Calculated properties

monoclinic PbGeSe$_{2}$ in Cm, #8 by rVV10 → V/N 28.8 Å³ per atom
(10-10) hexagonal Hg$_{2}$U surface in P6/mmm, #191, 4.4 Å slab by PBEsol+SOC → vacuum work function 4.45 eV
tetragonal Ni$_{2}$NpSi$_{2}$ in I4/mmm, #139, neutral C in an interstitial position ($\mathrm{C_{i}}$), periodic cell with 40 atoms by DFT-PBEsol → DOS within ~0.4 eV of E$_{F}$ 1.581 states/eV per atom, spin polarisation in the vicinity of the Fermi level -1.58 %, total magnetic moment per cell 0.177 μB
rhombohedral NbTaC$_{2}$ in R3m, #160, O on the C site ($\mathrm{O_{C}}$) (site 2 of 8), O doping level: 4.17% by DFT-r2SCAN → a-axis length 3.168 Å, cell length c 62.02 Å, doped-site bond distance d$_{avg}$, averaged over the 6 nearest neighbours 2.400 Å, relative variation of the volume per atom 0.421 %
(11-20) rhombohedral BiInSe$_{2}$ surface in R3m, #160, 4.2 Å slab by PET-OMat-S (machine-learned potential) → surface formation energy 0.19 J m⁻²
(010) arsenopyrite-type FeAsSe surface, 5.8 Å slab by DFT-HSE06 → ionization potential (IP) 4.98 eV
β-Pu$_{2}$O$_{3}$ by DFT-r2SCAN (remark: doubtful) → DOS within ~0.2 eV of E$_{F}$ 0.879 states/eV per atom, spin polarisation in the vicinity of the Fermi level 100 %
Mg2Cd2ZnTe5 in Cm, As substituting for Te (site 1 of 5), 1 in 15 by DFT (LDA) → calculated maximum bandgap in the neighbourhood of the Fermi energy 0.843 eV, calculated gap between the highest occupied and lowest unoccupied levels 0.000 eV
tetragonal Cs$_{2}$TeCl$_{4}$I$_{2}$ in I4/mmm, #139 by DFT-HSE06 → a-axis length 8.097 Å, cell length c 10.82 Å
(11-20) hexagonal Hf$_{4}$C$_{2}$AsTe surface in P-6m2, #187, 6.9 Å slab by DFT-HSE06 → vacuum work function 3.93 eV
YIrSi3 in I4mm, As substituting for Si (5-fold site), 1 in 15 by rMS-RPBEl → DOS within ~0.4 eV of E$_{F}$ 0.297 states/eV per atom
(11-20) trigonal Ni$_{2}$YMgSi$_{2}$ surface in P-3m1, #164, 6.0 Å slab by DFT-PBEsol → vacuum work function 4.18 eV
M-type TaLuO$_{4}$, Zn on the Ta site ($\mathrm{Zn_{Ta}}$), 1 in every 4 substituted by DFT-HSE06 (remark: doubtful: it includes the strain energy of another functional's geometry) → energy of substitution 11.94 eV
(101) tetragonal CuNiZr$_{4}$ surface in P4/mcc, #124, 6.0 Å slab by DFT-HSE06 (remark: doubtful: it includes the strain energy of another functional's geometry) → surface formation energy 1.76 J m⁻²
IrPt3Sb8 in R-3 by DFT-r2SCAN → enthalpy of formation -0.48 eV atom⁻¹
hexagonal WC in P-6m2, La substituting for W, 1 in 18 by PET-OMAD-S (machine-learned potential) → energy of substitution 6.15 eV
TaNi6Ga in P4/mmm, W substituting for Ta, 1 in 4 by r2SCAN+SOC (remark: doubtful: the average over energy may be far from the value at the Fermi level itself, and can even change the other way) → DOS within ~0.4 eV of E$_{F}$ 0.425 states/eV per atom
(110) cubic CoMnTiGe surface in F-43m, #216, 8.1 Å slab by WC → net magnetic moment μ 0.35 Bohr magnetons per atom
orthorhombic BiPdBaSb in Cmcm, #63 by DFT-HSE06 → DOS within ~0.2 eV of E$_{F}$ 0.279 states/eV per atom
Hf3TiSe6Te2 in P2/m, Sb substituting for Se (next to 3 Hf), 1 in 24 by DFT-r2SCAN (remark: doubtful: it includes the strain energy of another functional's geometry) → energy of substitution 2.65 eV
trigonal Sn$_{2}$S$_{3}$Te in P3m1, #156 by DFT-PBEsol → DOS within ~0.4 eV of E$_{F}$ 0.238 states/eV per atom
monoclinic TiHfS$_{4}$ in C2/m, #12, two-dimensional crystal, 4-layer by rVV10 (remark: doubtful: the cells may differ in a second way, such as a distortion that only some of them made, so their differences needn't come from the stated change) → calculated energy gap 0.40 eV
HfTiN in P3m1, S substituting for N, 1 in 9 by DFT-HSE06 → DOS within ~0.4 eV of E$_{F}$ 0.439 states/eV per atom
(010) orthorhombic IrTi$_{3}$ surface in Immm, #71, 6.6 Å slab by PET-OMat-S (machine-learned potential) → surface formation energy 1.98 J m⁻²